First-principles data

TaVO5 (Pnma), electrons | r2SCAN + SOC | Seebeck coefficient (1e+18 cm⁻³ doping, 600 K) -576 uV/K | Seebeck coefficient (1e+19 cm⁻³ doping, 600 K) -380 uV/K | Seebeck coefficient (1e+20 cm⁻³ doping, 600 K) -199 uV/K | Seebeck coefficient (1e+21 cm⁻³ doping, 600 K) -66 uV/K
SiSeS (Ima2), hole carriers | r2SCAN + SOC | Seebeck coefficient (1e+18 cm⁻³ doping, 600 K) 724 uV/K | Seebeck coefficient (1e+19 cm⁻³ doping, 600 K) 525 uV/K | Seebeck coefficient (1e+20 cm⁻³ doping, 600 K) 328 uV/K | Seebeck coefficient (1e+21 cm⁻³ doping, 600 K) 138 uV/K
Ba3Bi2MgO9 (P-3m1), hole carriers | r2SCAN + SOC (remark: The undoped crystal's own electrons and holes change the coefficient by 10 μV/K or more up to 10²¹ per cm³ at 300 K, up to 10²¹ at 600 K and up to 10²¹ at 900 K, and the second set's often at heavier doping and lower temperature too. Those values, of which some even have their sign reversed, hang on the overlap, and on giving electrons and holes the same relaxation time. r2SCAN can close a real gap. HSE06 gives these bands a gap of 0.74 eV) | Seebeck coefficient (1e+18 cm⁻³ doping, 600 K) -40 uV/K | Seebeck coefficient (1e+19 cm⁻³ doping, 600 K) -34 uV/K | Seebeck coefficient (1e+20 cm⁻³ doping, 600 K) 25 uV/K | Seebeck coefficient (1e+21 cm⁻³ doping, 600 K) 169 uV/K
IrGeP (Pmn21), hole carriers | r2SCAN + SOC (remark: The undoped crystal's own electrons and holes change the coefficient by 10 μV/K or more up to 10¹⁸ per cm³ at 300 K, up to 10¹⁹ at 600 K and up to 10²⁰ at 900 K, and the second set's often at heavier doping and lower temperature too. Those values hang on the gap, and on giving electrons and holes the same relaxation time. r2SCAN usually makes a gap too narrow. HSE06 gives these bands a gap of 0.45 eV) | Seebeck coefficient (1e+18 cm⁻³ doping, 600 K) 118 uV/K | Seebeck coefficient (1e+19 cm⁻³ doping, 600 K) 207 uV/K | Seebeck coefficient (1e+20 cm⁻³ doping, 600 K) 226 uV/K | Seebeck coefficient (1e+21 cm⁻³ doping, 600 K) 129 uV/K
K3(B12H12)Br (R-3m), hole carriers | HSE06 + SOC | Seebeck coefficient (1e+18 cm⁻³ doping, 600 K) 772 uV/K | Seebeck coefficient (1e+19 cm⁻³ doping, 600 K) 573 uV/K | Seebeck coefficient (1e+20 cm⁻³ doping, 600 K) 375 uV/K | Seebeck coefficient (1e+21 cm⁻³ doping, 600 K) 175 uV/K
Ba2CaS3 (P-3m1), conduction-band electrons | r2SCAN + SOC | Seebeck coefficient (1e+18 cm⁻³ doping, 600 K) -594 uV/K | Seebeck coefficient (1e+19 cm⁻³ doping, 600 K) -396 uV/K | Seebeck coefficient (1e+20 cm⁻³ doping, 600 K) -206 uV/K | Seebeck coefficient (1e+21 cm⁻³ doping, 600 K) -62 uV/K
Ag2HgSnTe3S (Cm), conduction-band electrons | HSE06 + SOC | Seebeck coefficient (1e+18 cm⁻³ doping, 600 K) -315 uV/K | Seebeck coefficient (1e+19 cm⁻³ doping, 600 K) -165 uV/K | Seebeck coefficient (1e+20 cm⁻³ doping, 600 K) -92 uV/K
SrCaGa4O8 (Imm2), holes | HSE06 + SOC | Seebeck coefficient (1e+18 cm⁻³ doping, 600 K) 788 uV/K | Seebeck coefficient (1e+19 cm⁻³ doping, 600 K) 590 uV/K | Seebeck coefficient (1e+20 cm⁻³ doping, 600 K) 392 uV/K | Seebeck coefficient (1e+21 cm⁻³ doping, 600 K) 200 uV/K